DFT results

When a surface Ru atom (bonded to 9 Ru, and to Cl of the adsorbate; level with the adsorbate-free surface's top heavy atom; one of 4 alike) beside the adsorbed product of the step WCl5 → WCl4* + Cl* on pristine Ru(0001) (surface concentration Γ = 0.99 nm⁻²) is calculated with r2SCAN on r2SCAN+rVV10 geometries (remark: the product may have lower forms), the Bader atomic charge q(Ru) in the electronic ground state is 0.10 e, the Bader charge on core-ionised Ru, counting the hole's positive charge is -0.19 e and the highest minus lowest initial-state Ru 3d5/2 core-level shift (CLS) among like atoms is 0.07 eV.